First-principles data

compound; space group; case; functional; remark; result
amorphous InGaZnO4 (cooled at 3 K/ps); -; "O atom (of a hydroxyl; neighbours In at 2.13 Å (which has 6 O), Zn at 2.29 Å (5 O), In at 2.35 Å (6 O); H at 1.002 Å; 1.0 Å from the defect) at interstitial H (charge -1; as a hydroxyl; nearest metals Ga at 2.4 Å, Zn at 2.6 Å, Ga at 2.6 Å, In at 2.7 Å and In at 2.9 Å)"; r2SCAN; "not checked against measurements; a learned potential made the glass; metals trap two of the electrons, and in HSE06 such forms are almost never as stable as charge +1; includes a lasting rearrangement of the glass; without the cell's charged background, about 0.2 eV higher per unit of positive charge; with the core hole its sign may differ"; "initial-state O 1s core-level binding energy shift relative to the O average in the defect-free film -0.05 eV; initial-state chemical shift of the O 1s XPS binding energy from the same atom's defect-free value 0.15 eV"
an isolated pair of neutral Cs and Pb atoms; -; lowest electronic state found, relative to the separate atoms; scalar-relativistic MP2; "not checked against measurements; lacks spin-orbit coupling, which matters here"; "interaction energy ΔE_int at 1.2 Å 173.4 eV; interaction energy ΔE_int at 1.3 Å 118.3 eV; interaction energy ΔE_int at 1.4 Å 82.09 eV; interaction energy ΔE_int at 1.5 Å 57.67 eV; interaction energy ΔE_int at 1.6 Å 40.82 eV; interaction energy ΔE_int at 1.8 Å 20.62 eV"
Si-I; -; Ag on a lattice site (Ag(Si)); r²SCAN with HSE06 band edges; -; "highest stable charge state 1 e; lowest stable charge state -1 e"
bare Cu(100); -; ordered monolayer of the thiol C18H38S (R-SH → RS* + ½ H2, R = octadecyl), 4.51 molecules per nm², 2 per cell; BEEF-vdW on rev-vdW-DF2 geometries; "this kind of calculation missed its lab check; without the metal adatoms that real thiolates bind; such changes were mostly too negative"; work function change upon coating -1.74 eV
Ti2N; P42/mnm; Co migration by the interstitial mechanism; RPBE on r²SCAN geometries; not checked against measurements; "activation energy for migration in the [001] direction 0.42 eV; barrier to long-range 3D migration 2.23 eV; transition-state solution energy of Co, highest saddle, vs. elemental bulk Co 3.18 eV"
the aqueous cleavage of the Ge-H bond of GeH(GeH3)(OH)-H (a cluster model of germanium) by F⁻; -; 3 further explicit waters, etchant at 1 mol/L, an alternative to the lowest path found, associative path; ωB97M-V/SMD//B3LYP-D4; "this method missed its lab check; ωB97M-V's barriers for Ge and SiGe are far above those from measured etch rates"; maximum Gibbs energy rise from the reactants or any minimum to a later transition state at 25 °C 154.3 kJ/mol
a-InGaO (In:Ga = 1:1); -; "Ga atom (bonded to 5 O; 3.78 Å from the defect) at an O vacancy (charge 0; the missing O was bonded to 1 In and 2 Ga; nearest metals Ga at 1.5 Å, Ga at 1.6 Å, In at 2.3 Å, In at 3.5 Å and Ga at 3.6 Å)"; r2SCAN; "such values missed their lab check; a learned potential made the glass; includes a lasting rearrangement of the glass"; "C_Q (e²qQ/h) of ⁷¹Ga 13.2 MHz; electric field gradient asymmetry parameter 0.79"
bcc Mo Σ5 (310)[001] symmetrical tilt grain boundary with Ag impurity; -; solute coverage of one atom per 0.78 nm²; RPBE; the same calculation in r2SCAN missed its lab check; segregation energy at the most stable site, relative to a substitutional site in bulk Mo (negative = favorable segregation) -0.70 eV
OH-terminated m-HfO2(001) (7.6 bridging OH nm⁻²); -; "Hf atom (in C6H18HfN3; bonded to 3 N, and to 3 O of the surface) of the adsorbed product of the step O-H* + Hf(NMe2)4 → O-Hf(NMe2)3* + HNMe2, surface concentration Γ = 0.95 nm⁻²"; r²SCAN on r²SCAN+rVV10 geometries; the product may have lower forms; "net Bader charge of the hafnium atom in the ground state 2.51 e; q_Bader(Hf) with the core hole (hole charge included) 2.56 e; number of electrons gained by the adsorbate on core-hole formation from Bader analysis, which overestimates the charge transfer 0.30"
a Si dangling bond (backed by two Si and one O) near the interface of HfO2/SiO2 on Si(001) (model 2); -; 0.5 Å into the Si from interface 1, the upper (001) face of Si against SiO2, total charge 0, reaction: Si• + H2 → Si-H + H; HISS + transition-state theory with a kT/h prefactor; "one path at one site in one model; the released atom ends up bonded, not free; the same calculation in HSE06 missed its lab check"; "log10(kf/s⁻¹) with zero-point energy correction at 125 °C 0.9; log10(kf/s⁻¹) with zero-point energy correction at 400 °C 6.0; zero-point-corrected log10 of the reverse reaction rate in s⁻¹ at 125 °C -12.0; zero-point-corrected log10 of the reverse reaction rate in s⁻¹ at 400 °C -1.6"
bond scission in Si2H6* giving SiH3SiH2* + H* on Si-terminated tetragonal MoSi2(112) after adsorption of an additional 16.9 Si atoms nm⁻²; -; cell cross-section 1.24 nm^2; harmonic transition-state theory on rev-vdW-DF2; "this method missed its lab check on clean surfaces' barriers; the surface itself rearranges; the layer rearranges into a lower form than its reference; the layer has a lower arrangement that the search missed; counts from the reactant's rearranged layer"; "log10 k_fwd (s⁻¹) at 200 °C 9.2; log10 k_fwd (s⁻¹) at 300 °C 9.7; log10 k_fwd (s⁻¹) at 400 °C 10.1; log10 of the reverse rate constant in s⁻¹ at 300 °C, per site at unit coverages -0.9"
slab model of the orthorhombic Pca21 ZrO2 (011) surface (free-standing, 8 cation layers); -; P ∥ c, 1 H2O(ads) per face, 38 Å² cell; LDA on r²SCAN+rVV10 geometries; "not checked against measurements; includes the effect of the field from its faces' net charge; it may have no barrier to the lower form; only metastable"; "slab energy in excess of the bulk crystal and free H2O at 0 K, divided by the total area of both surfaces 0.928 J m-2; ΔE vs. bulk m-phase (P21/c) and free H2O at 0 K 314.1 meV per cation"
reaction Ru(dmbd)(CO)2* → Ru(CO)2* + dmbd* on Ru(0001); -; dmbd: 2,3-dimethylbutadiene; r²SCAN+rVV10//rev-vdW-DF2; this method puts whole depositions too far uphill; energy change of the surface reaction, each species adsorbed on its own -0.37 eV
gas-phase reaction TeH(vinyl) → TeH + vinyl; -; -; CCSD(T)//PBE0-D3(BJ); "not checked against measurements; spin-orbit coupling is treated only roughly"; ΔH_diss(298 K) of the bond 255.5 kJ/mol
gaseous CuCl(NCMe)⁻; -; doublet, anion of: (acetonitrile)chlorocopper; ωB97X-D3(BJ); -; "Hirshfeld partial charge on copper 0.20 e; Hirshfeld partial charge on chlorine -0.55 e; Hirshfeld charge on the acetonitrile ligand -0.65 e; Hirshfeld atomic spin population of copper 0.06; Hirshfeld atomic spin population of chlorine 0.00; Hirshfeld spin population on the acetonitrile ligand 0.93"
non-crystalline Al2O3 with 7.2 surface OH groups per square nanometer; -; reaction SiH3Me → SiH2Me* + H* (SiH3Me = methylsilane), simulation cell cross-section 1.11 nm²; HSE06-D3(BJ)//r²SCAN+rVV10; "r2SCAN+rVV10 missed its lab check on barriers; one patch of a glass that a learned potential made; the slab has a lower form"; ETS relative to the separated reactants 0.40 eV
gas-phase TaF3Cl fragmenting into TaF3 and atomic chlorine; -; -; B2GP-PLYP-D3(BJ)//ωB97X-D3(BJ); not checked against measurements; bond dissociation energy at 0 K 4.13 eV
amorphous SiO2 with a methylated surface, used as a model of SiOCH, having 2.8 Si-CH3 and 1.4 OH per square nanometer; -; reaction MoF6 → MoF5* + F* (opening one of the surface's Si-O bonds), simulation cell cross-section 1.45 nm²; ωB97M-V//r²SCAN+rVV10; "not checked against measurements; one patch of a glass that a learned potential made; the slab may have a lower form"; reaction energy from the separated reactants to the adsorbed products -0.75 eV
m-Hf0.5Zr0.5O2 (001) slab in vacuum (P21/c, 6 cation layers); -; Hf planes alternating with Zr planes, each surface with 2 excess O bound as peroxo species per 27 Å² cell; r²SCAN+rVV10; not checked against measurements; "tensile surface stress along the 5.11 Å in-plane lattice vector (compression negative) -0.95 N/m; diagonal component of the surface stress tensor perpendicular to the 5.11 Å lattice vector (tension taken as positive) 2.62 N/m; magnitude of the surface shear stress along the 5.11 Å cell edge 2.41 N/m"
Ga2O3; C2/m; slip by [010] on (-201), between atomic planes 1.07 Å apart, axes b < c < a; HSE06 on r²SCAN geometries; not checked against measurements; unstable SFE with both in-plane and out-of-plane relaxation 811 mJ/m²
otherwise H-covered Ge(110); -; reaction BH3(g) → BH2* + H* (dissociative adsorption) at two bonded surface atoms (bare Ge and bare Ge), 1.36 nm² cell; HSE06-D3(BJ)//r²SCAN+rVV10 with a ωB97M-V cluster correction; r2SCAN+rVV10 missed its lab check on barriers; "energy barrier measured from the start of the path 0.17 eV; ETS relative to separated reactants -0.77 eV; reverse barrier 0.61 eV"
model 2 of the a-SiO2/a-InGaZnO4 interface with a nearby oxygen vacancy; -; 1.8 Å into the amorphous SiO2 from interface 1, total charge 0, reaction: Si-Si + HF → Si-F + H-Si; r²SCAN+rVV10 + transition-state theory with a kT/h prefactor; "one path at one site in one model; may include a change elsewhere in the stack; the reactants have a lower arrangement; not checked against measurements"; "log10(kf/s⁻¹) with zero-point energy correction at 125 °C 1.8; log10(kf/s⁻¹) with zero-point energy correction at 400 °C 6.5"
an O dangling bond (backed by three Hf) near the interface of amorphous HfO2 on monolayer MoS2; -; 2.0 Å into the amorphous HfO2 from interface 1; HSE06+D3(BJ); one site in one model; "M_tot (spin) for charge state -1 0.00 μ_B; d_min of the O atom (bond to Hf, q = -1) 2.154 Å; IAO-based partial atomic charge on O at total charge -1 -0.88 e"
gas-phase reaction PH2(NiPr2) → PH + HNiPr2; -; -; CCSD(T)//PBE0-D3(BJ); "not checked against measurements; the products need a change of spin"; ΔH^‡(298 K), single step 210.3 kJ/mol